{"compound": "rhombohedral NaLi2As", "space_group": "R3m", "method": "DFT-LDA", "heat of formation [eV/atom]": -0.60}
{"compound": "monoclinic BaMgH2O2At2", "space_group": "Cm", "method": "DFT-LDA", "volume per atom [Å^3/atom]": 22.2}
{"compound": "cubic Ba2SrWO6", "space_group": "Fm-3m", "system": "cell parameters taken from Ba2SrSeO6", "method": "DD-r2SCANH", "theoretical Eg [eV]": 5.35}
{"compound": "CsK5Bi2", "space_group": "P3m1", "method": "BLYP", "remark": "doubtful: the gap is so narrow that the bands may be crossed or inverted", "theoretical minimum direct band gap [eV]": 0.191}
{"compound": "KGeSb", "space_group": "P3m1", "method": "GGA-PBEsol", "remark": "without LO-TO splitting", "highest phonon wavenumber at q = 0 (without LO–TO splitting) [cm^-1]": 216}
{"compound": "rhombohedral V3Mo3Ni2", "space_group": "R32", "method": "GGA-PBEsol", "net magnetic moment μ [μB per atom]": 0.04}
{"compound": "trigonal ordered AlAs0.5Sb0.5", "space_group": "P3m1", "system": "-1.2% biaxial strain parallel to (10-10)", "method": "PET-MAD-S 1.6 (machine-learned potential)", "ΔE vs. the undeformed cell [meV/atom]": 2.845, "mean in-plane stress σ∥ (positive = tensile) [GPa]": -1.477}
{"compound": "rhombohedral Zr2Pt2SnSi", "space_group": "R3m", "method": "GGA-PBEsol", "B0 [GPa]": 157}